AlCa$_6$Pd$_2$ in No. 71 | r²SCAN | saturation magnetic polarisation J$_s$ 0.028 T | spin polarization P at the Fermi energy -17 %
BaO$_6$VW in No. 5 | r²SCAN+U | saturation magnetic polarisation J$_s$ 0.088 T
GdScSi in I4/mmm | r²SCAN | saturation magnetic polarisation J$_s$ 1.35 T | spin polarization P at the Fermi energy 59 %
CuF$_2$Ni in No. 166 | r²SCAN+U+rVV10 | saturation magnetic polarisation J$_s$ 0.42 T | spin polarization P at the Fermi energy -3 %